Calculated properties

RhIr2Pt (space group P4mm, #99)
functional: r2SCAN meta-GGA
colour CIELAB (L*): 91
colour CIELAB (a*): 0.00
colour CIELAB (b*): 2
colour CIELAB (C*): 2

MgFeP (space group P4/nmm, #129)
functional: r2SCAN meta-GGA
formation energy: -0.53 eV per atom